Computed values

| compound | symmetry | case | functional | remark | slope of the migration barrier with tensile biaxial strain in the (110) plane (minimum over orientations) [meV/%] | slope of the migration barrier with tensile biaxial strain in the (110) plane (maximum over orientations) [meV/%] | slope of the migration barrier with tensile strain under uniaxial stress along [100] [meV/%] |
|---|---|---|---|---|---|---|---|
| Nb (columbium) | Im3̄m | diffusion of the Re_Nb-V_Nb complex, path: the lowest for long-range travel | DFT-PBEsol | this method makes the host too soft in shear; this method missed its lab check | -43 | 41 | -1 |